r2SCAN shifted to the HSE06 gap+SOC gives monoclinic Pb$_{2}$Cd$_{2}$K$_{3}$Rb in Pm, #6 a refractive index n (λ → ∞) of 3.72, an ε$_{inf}$ of 13.9, a n at 589 nm of 3.15, a long-wavelength birefringence of 0.894, a birefringence (λ = 589 nm) of 1.465 and a threshold energy for direct absorption of 1 per micrometer of 0.60 eV. r2SCAN meta-GGA predicts that Pd$_{5}$AuBi in P4/mmm has a Re ε$_{r}$ at 633 nm wavelength of -8.6 and a dielectric loss factor ε″ at 633 nm wavelength of 17. r2SCAN shifted to the HSE06 gap predicts that CaSnSi₄O₁₀ in P4/ncc has an ordinary-ray index of refraction at a wavelength of 589 nm of 1.72 and a RI at 589 nm (along c) of 1.70. r2SCAN meta-GGA gives Pd$_{3}$BiAs in Immm a Re ε$_{r}$ at 633 nm wavelength of -7.2 and a dielectric loss factor ε″ at 633 nm wavelength of 17.